compound; functional; remark; log₁₀ of the forward rate constant kf (s⁻¹) at 200 °C; log₁₀ of the forward rate constant kf (s⁻¹) at 300 °C; log₁₀ of the forward rate constant kf (s⁻¹) at 400 °C; 300 °C reverse rate constant per site at unit coverages, log10(k/s⁻¹)
CH3NC(CH3)NC(a) → CH3CNCH3(a) + CN(a), NiAl(110), Al/Ni termination; harmonic transition-state theory on rev-vdW-DF2; this method missed its lab check on barriers; 5.1; 6.4; 7.3; 6.8